Calculated properties

crystal, symmetry, system, method, result
monoclinic ordered W0.75Mo0.25S0.25Se1.75, Pm, -, DD-r2SCANH, calculated largest spacing between adjacent energy levels near the Fermi level 1.456 eV; calculated HOMO-LUMO energy gap ΔEHL 1.456 eV
ScMn2Ga4, I4/mmm, "(101) surface, 11.9 Å film", SOGGA, net magnetic moment μ 0.73 μB per atom
monoclinic Zn3Cd3SeSTe4, Cm, -, PBEsol, atomic volume 28.3 Å³ per atom
SbAlTe3, P-1, "(100) surface, 8.1 Å film", N12-SX, electron affinity (EA) 3.69 eV